Computed values

Crystal	Symmetry	Case	measured	Method	Remark	Result
orthorhombic La₃AlO₆	No. 36	-	-	evGW@r2SCAN	-	calculated largest gap near E_F 7.556 eV; calculated energy gap between occupied and unoccupied states 7.556 eV
hexagonal Fr₃TeSe	No. 174	neutral Te_Se defect, supercell of 30 atoms	-	DFT (PBEsol)	-	average displacement of first-nearest-neighbor atoms away from the defect site 0.079 angstrom; greatest distance moved by any host atom 0.132 angstrom
La2SiO5	P21/c	Bi substituting for Si, 1 in 4	La2SiO5 (P21/c): optical gap 4.94 eV (undoped, indirect-allowed Tauc plot, diffuse reflectance)	Hartree-Fock	doubtful	calculated largest gap near E_F 10.11 eV
monoclinic Ge₅Si	No. 12	P_Si defect, 1/6 substitution	-	DFT-LDA	-	calculated largest gap near E_F 0.309 eV; calculated energy gap between occupied and unoccupied states 0.000 eV
monoclinic AgPb₂ClBr₄	No. 12	-	-	r2SCAN meta-GGA	-	formation energy per atom -1.06 eV atom⁻¹
LaPdZn2Si	Imm2	-	-	r2SCAN meta-GGA	-	electronic DOS in a window of about ±0.2 eV centered on the Fermi energy 0.469 states/eV per atom
triclinic Sc₄V₃FeO₁₂	No. 2	-	-	DFT (PBEsol)	doubtful	V/N 9.7 Å3/atom
tetragonal RbClF	No. 139	-	-	DFT (PBEsol)	-	effective mass of electrons 1.45 m_e
Sr2Ta2O7	C2/m	Cl substituting for O (3-fold site), 1 in 21	undoped Sr2Ta2O7 (Cmcm): band gap 4.55 eV (powder)	HISS	-	calculated largest gap near E_F 3.652 eV; calculated energy gap between occupied and unoccupied states 2.677 eV; total magnetic moment per cell 1 μ_B
TiNb2B2	P4/mbm	-	-	mBEEF	-	electronic DOS in a window of about ±0.2 eV centered on the Fermi energy 0.672 states/eV per atom
orthorhombic ScTiN	No. 62	neutral Va_N defect, supercell of 24 atoms	-	r2SCAN+rVV10	-	electronic DOS in a window of about ±0.4 eV centered on the Fermi energy 0.790 states/eV per atom
trigonal In₃SeF₇	No. 156	-	-	HSE06+D3	-	V/N 21.3 Å3/atom